DFT results

compound	symmetry	case	method	remark	result
trigonal CuSbF6	No. 163	-	DFT-PBEsol	-	density of electronic states g(E) within roughly 0.4 eV on either side of the Fermi level 0.519 states/eV per atom
cubic Rb2OsF6	No. 225	neutral point defect V_Os, simulation box of 36 atoms	DFT-PBEsol	-	density of electronic states g(E) within roughly 0.4 eV on either side of the Fermi level 0.664 states/eV per atom; degree of spin polarisation around EF 64.92 %; total spin magnetic moment of the cell 8 Bohr magnetons; maximum local spin moment 1.565 Bohr magnetons
orthorhombic NiZn6	No. 63	-	DFT-HSE06	-	density of electronic states g(E) within roughly 0.4 eV on either side of the Fermi level 0.214 states/eV per atom
fluorite-type PtSn2	-	point defect Lu_Pt, substituted fraction x = 1/8	DFT-r2SCAN	-	density of electronic states g(E) within roughly 0.4 eV on either side of the Fermi level 0.356 states/eV per atom
orthorhombic Fe8Pt3Ni	No. 47	neutral point defect V_Ni, simulation box of 48 atoms	DFT-r2SCAN	-	density of electronic states g(E) within roughly 0.4 eV on either side of the Fermi level 0.653 states/eV per atom; degree of spin polarisation around EF -64.61 %; total spin magnetic moment of the cell 103.2 Bohr magnetons; maximum local spin moment 3.185 Bohr magnetons
YRh2Sn	P63/mmc	-	BEEF-vdW	-	density of electronic states g(E) within roughly 0.4 eV on either side of the Fermi level 0.735 states/eV per atom
SrRu2SiP	I4mm	neutral O interstitial, 25-atom cell	MS-PBEl	-	density of electronic states g(E) within roughly 0.4 eV on either side of the Fermi level 0.355 states/eV per atom
LaIr2Al3	Cmcm	-	DFT-PBEsol	-	density of electronic states g(E) within roughly 0.4 eV on either side of the Fermi level 0.469 states/eV per atom; isotropic shear modulus μ (Hill approximation) 54.48 GPa; isotropic Young's modulus in the Voigt–Reuss–Hill (VRH) scheme 143.6 GPa; Poisson's ratio (Voigt–Reuss–Hill average) 0.318; longitudinal sound velocity vl (polycrystalline) 4.705 km/s; vt (polycrystal) 2.430 km/s
MnPtCu2	I4/mmm	Ga substituting for Cu, 25% Ga	DFT (LDA)	-	density of electronic states g(E) within roughly 0.4 eV on either side of the Fermi level 0.415 states/eV per atom; degree of spin polarisation around EF -19.90 %; total spin magnetic moment of the cell 7.889 Bohr magnetons; maximum local spin moment 3.497 Bohr magnetons
HfPd5Zn	P4/mmm	neutral Hf vacancy, 28-atom cell	DFT-PBEsol	-	density of electronic states g(E) within roughly 0.4 eV on either side of the Fermi level 0.781 states/eV per atom
rhombohedral CrGa4	No. 166	point defect Ti_Cr, substituted fraction x = 1/5	DFT-r2SCAN	-	density of electronic states g(E) within roughly 0.4 eV on either side of the Fermi level 0.357 states/eV per atom
Cr3GaC2	P63/mmc	neutral Ga-on-Cr antisite (6-fold site), 48-atom cell	DFT-PBEsol	-	density of electronic states g(E) within roughly 0.4 eV on either side of the Fermi level 0.908 states/eV per atom; degree of spin polarisation around EF 9.00 %; total spin magnetic moment of the cell 12.12 Bohr magnetons; maximum local spin moment 0.845 Bohr magnetons
kotulskite (PdTe)	-	point defect Mg_Pd, substituted fraction x = 1/16	vdW-DF3-opt1	-	density of electronic states g(E) within roughly 0.4 eV on either side of the Fermi level 0.519 states/eV per atom
monoclinic Ag3SF2	No. 12	point defect Se_S, substituted fraction x = 1/5	DFT-PBEsol	-	density of electronic states g(E) within roughly 0.4 eV on either side of the Fermi level 0.253 states/eV per atom
hexagonal SrRh6SiAs3	No. 187	neutral point defect Si_As, simulation box of 33 atoms	DFT-HSE06	-	density of electronic states g(E) within roughly 0.4 eV on either side of the Fermi level 0.323 states/eV per atom
tetragonal Ba2GeBi5	No. 107	neutral point defect V_Bi (5-fold site), simulation box of 32 atoms	DFT-PBEsol	-	density of electronic states g(E) within roughly 0.4 eV on either side of the Fermi level 0.520 states/eV per atom
rhombohedral Y8As3Te4S	No. 166	-	LAK	-	density of electronic states g(E) within roughly 0.4 eV on either side of the Fermi level 0.362 states/eV per atom
tetragonal TiV2Sn	No. 131	-	HISS	doubtful: the cells may differ in a second way, such as a distortion that only some of them made, so their differences needn't come from the stated change	density of electronic states g(E) within roughly 0.4 eV on either side of the Fermi level 0.752 states/eV per atom
orthorhombic Ca2PdAu	No. 65	-	DFT (LDA)	-	density of electronic states g(E) within roughly 0.4 eV on either side of the Fermi level 0.456 states/eV per atom
trigonal Au3Ag7In2	No. 156	neutral point defect V_In (next to 6 Ag and 6 In), simulation box of 48 atoms	DFT-HSE06	-	density of electronic states g(E) within roughly 0.4 eV on either side of the Fermi level 0.257 states/eV per atom
tetragonal AuCu2	No. 139	point defect Ag_Au, dopant: Ag, 20%	PBEsol+D3(BJ)	-	density of electronic states g(E) within roughly 0.4 eV on either side of the Fermi level 0.280 states/eV per atom
tetragonal Ru4FeAl5	No. 123	neutral point defect Ru_Al (site 1 of 3), simulation box of 40 atoms	r²SCAN+rVV10	-	density of electronic states g(E) within roughly 0.4 eV on either side of the Fermi level 0.550 states/eV per atom; degree of spin polarisation around EF -17.73 %; total spin magnetic moment of the cell 12.28 Bohr magnetons; maximum local spin moment 2.399 Bohr magnetons
tetragonal CaAgAl6	No. 123	neutral point defect V_Al (5-fold site), simulation box of 32 atoms	DFT (LDA)	-	density of electronic states g(E) within roughly 0.4 eV on either side of the Fermi level 0.292 states/eV per atom
TiMo3STe7	Pm	neutral Mo-on-Te antisite (site 4 of 7), 24-atom cell	DFT-r2SCAN	-	density of electronic states g(E) within roughly 0.4 eV on either side of the Fermi level 0.520 states/eV per atom